Crystal  Symmetry  System  Theory  Surface energy of the lowest termination of (001) at the C-rich limit [J/m²]  Work function of the lowest termination of (001) at the C-rich limit [eV]
Ta3AlC2  P63/mmc  face: (0 0 1), rich: C  DFT-r2SCAN  1.91  4.19